Calculated properties

- polar orthorhombic ZrO₂, zirconium-site carbon, in the growth that favours it most, with chemical potentials relative to the elements of -1.89 eV for C and -8.99 eV for Zr: r2SCAN with HSE06 band edges + a polaron self-interaction correction (remark: not checked against measurements) formation energy at the VBM for charge state +1 1.05 eV
- Mg substituting for B in free-standing single-layer h-BN: r2SCAN+rVV10 (remark: such values missed their lab check) trap level E_t − E_v (+1/0) -0.30 eV, (+1/0) transition level referenced to vacuum -6.34 eV, trap level E_t − E_v (0/−1) 1.60 eV, (0/-1) transition level referenced to vacuum -4.44 eV
- the aqueous cleavage of the Si-C bond of Si(OH)3-CH2SiH3 (a cluster model of SiC or SiCO) by HF with H3O⁺, 3 further explicit waters, etchant at 1 mol/L, its parts already together, dissociative path: ωB97M-V/SMD//B3LYP-D4 (remark: this method missed its lab check; no saddle was found, so a constrained structure stands in for it; in ωB97M-V/SMD it lies below a neighboring minimum, so is no barrier from that side) Gibbs free energy of the third transition state (Si–F bond formation with 2 H transfers) relative to the separated reactants at 25 °C 114.7 kJ/mol
- ferroelectric LiNbO₃ in R3c, boron interstitial, with the pure elements as reservoirs: r2SCAN with HSE06 band edges (remark: a lower state may be missing; not checked against measurements) ΔH_f (E_F = E_VBM + E_g/2) -3.63 eV, stable charge state q at midgap E_F 3 e
- low-density a-InGaZnO₄ model with ρ = 5.53 g·cm⁻³, O atom (bonded to 2 In and 1 Zn; 3.37 Å from the defect) at an O vacancy holding one H (charge -1; as H on metal; the missing O was bonded to 1 In, 1 Ga and 2 Zn; nearest metals Zn at 1.9 Å, Ga at 1.9 Å, In at 2.3 Å, Zn at 2.4 Å and Ga at 3.5 Å): HSE06 on r2SCAN geometries (remark: such values missed their lab check; a learned potential made the glass; it may ionize in a larger cell; metals trap two of the electrons, and in HSE06 such forms are almost never as stable as charge +1) ¹⁷O quadrupole coupling constant (C_Q) 5.33 MHz
- wurtzite ZnO with 66.7% Mg on the cation sublattice, (0001) film at -3% biaxial strain, one quasi-random Mg32Zn16O48 cell: DFT (PBEsol) (remark: not checked against measurements) open-circuit LA velocity along c, v_L^D 7.95 km s⁻¹
- Sc_Al at the 180° domain wall parallel to (10-10) in hexagonal wurtzite AlN, the zigzag inversion boundary IDB*, at -2% biaxial strain across the polar axis, charge 0, one defect per 92 Å² of wall: r2SCAN+rVV10 (remark: not checked against measurements) defect-to-DW binding energy (positive means attraction) 0.022 eV, magnitude of ΔE between the domains on either side of the wall 0.000 eV
- SiH₄* → SiH₃* + H* on Mo(110): harmonic transition-state theory on optB88-vdW//rev-vdW-DF2 (remark: the same calculation in rev-vdW-DF2 missed its lab check on barriers; it probably has a faster way to split; no saddle was found on the path) decadic logarithm of the forward rate coefficient in s⁻¹ at 200 °C 13.0, decadic logarithm of the forward rate coefficient in s⁻¹ at 300 °C 13.1, decadic logarithm of the forward rate coefficient in s⁻¹ at 400 °C 13.1, log10 of the reverse rate constant in s⁻¹ at 300 °C, per site at unit coverages 9.5, log10 of the reactive uptake coefficient per gas-surface collision at T = 300 °C 0.0
- initially bare InP(110), after adsorbing 12.2 H per nm², 1.47 nm² cell: HSE06//r2SCAN+rVV10 (remark: a rebuilt layer, which a real surface needn't reach; r2SCAN+rVV10 missed its lab check on level shifts) E_HOMO of the slab's top half (vs. vacuum level) -5.42 eV, E_LUMO − E_vac for the upper half of the slab -2.76 eV
- a 4-atom Ti cluster on Cu(111), lowest heaped or upright form: r2SCAN+rVV10 shortest Ti-Ti bond length in the cluster 2.54 Å, shortest interatomic distance to Cu in the surface 2.47 Å, q_B(cluster) 1.98 e, total Hirshfeld spin moment of the cluster 3.3 μB, E_adh, frozen free-cluster reference (positive = bound) 7.84 eV
- AlHF* → AlF* + H* on Al/Ir-terminated IrAl(110): harmonic transition-state theory on optB88-vdW//rev-vdW-DF2 (remark: the same calculation in rev-vdW-DF2 missed its lab check on barriers; a bond is so stretched that an adsorbate may be little more than its pieces) decadic logarithm of the forward rate coefficient in s⁻¹ at 200 °C 12.1, decadic logarithm of the forward rate coefficient in s⁻¹ at 300 °C 12.3, decadic logarithm of the forward rate coefficient in s⁻¹ at 400 °C 12.4
- delafossite CoPdO₂ in R-3m, r2SCAN structure: LAK + Boltzmann transport with a constant mean free path (remark: not checked against measurements) [ρ(B) − ρ(0)]/ρ(0) (orbital, B ⊥ J, mean of three axes, Bλ = 100 T nm) 0.15 %, [ρ(B) − ρ(0)]/ρ(0) (orbital, B ⊥ J, mean of three axes, Bλ = 1000 T nm) 12 %, orbital Δρ_∥/ρ_0 averaged over three axes at Bℓ = 100 T·nm 0.003 %, orbital Δρ_∥/ρ_0 averaged over three axes at Bℓ = 1000 T·nm 0.19 %
- gas-phase reaction Ta(CH3)3Cl2 → Ta(CH3)2Cl2 + CH3: r2SCAN+rVV10//PBE0-D3(BJ) (remark: not checked against measurements) molar reaction enthalpy at 298 K 238.7 kJ/mol
- SiH₃CH₃ on Si-terminated tetragonal WSi₂(112): detailed balance with unit sticking on rev-vdW-DF2 (remark: this method missed its lab check on binding energies) log10 of the desorption rate constant in s⁻¹ at 200 °C 11.8, log10 of the desorption rate constant in s⁻¹ at 300 °C 12.2, log10 of the desorption rate constant in s⁻¹ at 400 °C 12.4
- amorphous Si3N4 with 4.3 NH2 and 4.3 NH per nm², reaction Ru(chd)(CO)3 → Ru(chd)(CO)2* + CO (Ru(chd)(CO)3 = tricarbonyl(1,3-cyclohexadiene)ruthenium) at a full inhibitor layer of acetylacetone (enol) (bound by Hacac + NH2* → C5H7O2* + NH3; 3.4 per nm²), less one molecule per cell,, 1.16 nm² cell, gas at 10 Pa: transition-state theory on r2SCAN+rVV10 (remark: not checked against measurements; a lower path may exist; from a constrained structure, not a true saddle; its edge-sharing tetrahedra may be unusually reactive; one patch of a glass that a learned potential made; the slab has a lower form; with estimated vibrations) log10 of the net rate per site in s⁻¹ at 150 °C, for this reaction in the absence of competing ones -21.1, log10 of the net rate per site in s⁻¹ at 250 °C, for this reaction in the absence of competing ones -17.2, log10 of the net rate per site in s⁻¹ at 350 °C, for this reaction in the absence of competing ones -14.5
- w-AlN, aluminum-site molybdenum: hybrid DFT (HSE06) nearest-neighbor Mo-N distance (charge state +3) 1.84 Å, off-center displacement of Mo (charge state +3) 0.03 Å, nearest-neighbor Mo-N distance (charge state +2) 1.88 Å, off-center displacement of Mo (charge state +2) 0.09 Å, nearest-neighbor Mo-N distance (charge state +1) 1.96 Å, off-center displacement of Mo (charge state +1) 0.16 Å
- CH₃N* → CH₃* + N* on Rh(111): harmonic transition-state theory on rev-vdW-DF2 (remark: this method missed its lab check on barriers) decadic logarithm of the forward rate coefficient in s⁻¹ at 200 °C -3.1, decadic logarithm of the forward rate coefficient in s⁻¹ at 300 °C -0.2, decadic logarithm of the forward rate coefficient in s⁻¹ at 400 °C 1.8, log10 of the reverse rate constant in s⁻¹ at 300 °C, per site at unit coverages 1.6
- amorphous In-Ga oxide (In:Ga = 1:2), O atom (bonded to 2 Ga; to 1 In and 2 Ga without the defect; 1.58 Å from the defect) at interstitial H (charge +1; as a hydroxyl; nearest metals Ga at 2.3 Å, In at 2.5 Å, Ga at 2.7 Å, Ga at 2.8 Å and In at 3.1 Å): DFT (r2SCAN) (remark: not checked against measurements; a learned potential made the glass; without the cell's charged background, about 0.2 eV higher per unit of positive charge; with the core hole its sign may differ) initial-state contribution to the O 1s binding energy shift from the average over O atoms in the defect-free film -0.16 eV, initial-state oxygen 1s core-electron binding energy minus that of the same atom without the defect -0.07 eV
- amorphous indium gallium zinc oxide with an atomic ratio of In:Ga:Zn = 4:1:1, 102 O atoms, defect-free, quenched sample 2: LAK on r2SCAN geometries (remark: such values missed their lab check; a learned potential made the glass) absolute oxygen-17 quadrupolar coupling C_Q averaged over all oxygen atoms 3.15 MHz, mean abs(C_Q) of ¹⁷O (42 sites, O–metal CN = 3) 4.40 MHz, mean abs(C_Q) of ¹⁷O (60 sites, O–metal CN = 4) 2.28 MHz
- gas-phase dissociative ionization e⁻ + ZnMeF → ZnMe⁺ + F + 2 e⁻: ωB97M-V//ωB97X-D3(BJ) (remark: not checked against measurements) thermochemical threshold at 0 K 12.78 eV
- 1L-PtS₂ on polar 1L-CuInP₂S₆, √3×√3 on 1×1 cells, rotated by 30°, the polar layer strained to fit, the polar layer's dipole towards PtS2, which lies on its side with the Cu: optB86b-vdW (remark: not checked against measurements) valence band maximum with respect to the top-surface vacuum level -6.019 eV, E_C − E_vac,top -4.734 eV
- gaseous HfCl3(OAc), name: (acetato)trichlorohafnium: ωB97X-D3(BJ) charge on the Hf atom from Hirshfeld population analysis (HPA) 0.70 e, lowest Hirshfeld partial charge on any Cl atom -0.20 e, max. Hirshfeld charge on one Cl atom -0.18 e, Hirshfeld charge on the acetato ligand -0.13 e
- intermediate of the gas-phase ligand exchange Ru(EtCp)2 + AlH3 → RuH(EtCp) + AlH2(EtCp), singlet, with both the old and the new bonds: r2SCAN-D4//ωB97X-D3(BJ) (remark: not checked against measurements) H − H(separated reactants) at 298 K -44.0 kJ/mol
- the gas-phase reaction SiMe3(NMe2) + H2O → SiMe2(NMe2)(OH) + CH4: PBE0-D3(BJ) magnitude of the imaginary vibrational frequency at the first-order saddle point 1197 cm⁻¹, O···H separation in the TS structure for the bond undergoing scission 1.244 Å, Si···C separation in the TS structure for the bond undergoing scission 2.259 Å, forming C-H bond length in the transition state 1.341 Å, forming Si-O bond length in the transition state 2.000 Å
- CHC adlayer on the Sc/Si-terminated ScSi(010) surface (c < a < b), 1.16 nm² cell: RPBE//rev-vdW-DF2 (remark: not checked against measurements) average formation energy per adsorbed species at 0.9 per square nanometre, relative to CH₄ and H₂ in the gas phase 3.53 eV, average formation energy per adsorbed species at 1.7 per square nanometre, relative to CH₄ and H₂ in the gas phase 3.50 eV, average formation energy per adsorbed species at 2.6 per square nanometre, relative to CH₄ and H₂ in the gas phase 3.60 eV, average formation energy per adsorbed species at 4.3 per square nanometre, relative to CH₄ and H₂ in the gas phase 3.75 eV, average formation energy per adsorbed species at 5.2 per square nanometre, relative to CH₄ and H₂ in the gas phase 3.81 eV, average formation energy per adsorbed species at 6.0 per square nanometre, relative to CH₄ and H₂ in the gas phase 3.86 eV
- gas-phase abstraction reaction of TaF₅ with CH₃ to give TaF₄ and CH₃F: PW6B95-D3(BJ)//ωB97X-D3(BJ) (remark: the same calculation in ωB97M-V missed its lab check on activation energies; strong spin-orbit coupling is left out) ΔH‡(298 K) relative to separated reactants on the doublet surface 127.7 kJ/mol
- Si(100)-(2×1) with the dangling bond of every dimer atom saturated by one H, C atom (in C5H13O2Si; bonded to 3 H and O; one of 2 alike) of the adsorbed product of the step Si-H* + Si(nPr)(OMe)3 → Si-Si(nPr)(OMe)2* + MeOH, coverage 0.85 per nm²: PBEsol ΔSCF on r2SCAN+rVV10 geometries (remark: its lab check passed, but had no case like this; the product may have lower forms) C 1s XPS binding energy referred to the vacuum level of the surface before adsorption and calibrated to a single measured peak 290.79 eV
- O substituting for one Pt atom in the first layer of the Pt(111) surface, O relaxes off the site: RPBE on rescaled rev-vdW-DF2 geometries (remark: the same calculation in rev-vdW-DF2 missed its lab check on pure metals; metastable, as the impurity lies lower away from the site) substitutional formation energy E_f (μ_O from gaseous H₂O minus H₂, μ_Pt from bulk solid Pt) 2.21 eV, segregation energy relative to the equivalent site 4.6 Å below the surface (negative if this site is favored) -1.39 eV
- Ga in place of one Al atom in the top plane of the Al-terminated Al3Ti(110) surface: rev-vdW-DF2 Ga z-coordinate relative to the top atoms of the clean slab (positive towards vacuum) -0.05 Å, displacement Δr of Ga from its nominal lattice site 0.05 Å, shortest Ga–Al distance 2.62 Å, shortest Ga–Ti distance 2.81 Å, Bader charge on Ga -0.95 e, Δr_max (host atoms) 0.02 Å
- tetragonal ZrO₂ in P42/nmc with Al at 6.25% and Si at 3.12% of the cation sites and O vacancies at 1.56% of the O sites for charge neutrality, stress-free, one quasi-random Zr29Al2SiO63 cell: DFT (PBEsol) (remark: not checked against measurements) shortest pseudocubic lattice parameter 5.057 Å, b_pc (a_pc ≤ b_pc ≤ c_pc) 5.063 Å, longest pseudocubic axis 5.150 Å
- the reaction BN(CH3)2* → N(CH3)2* + B* on W(110): rev-vdW-DF2 (remark: not checked against measurements) reaction energy with each species adsorbed separately 0.44 eV
- SiO₂ in P3₁21, α-quartz structure, in tension along [10-11], other stresses relaxed: DFT (r2SCAN) (remark: the indices depend on the axes' setting, which may be turned 180° about c from the usual one) strain energy at 27.5% tensile strain 384.4 meV atom⁻¹, strain energy at 30% tensile strain 464.0 meV atom⁻¹, strain energy at 32.5% tensile strain 546.3 meV atom⁻¹, strain energy at 35% tensile strain 629.3 meV atom⁻¹, strain energy at 37.5% tensile strain 709.2 meV atom⁻¹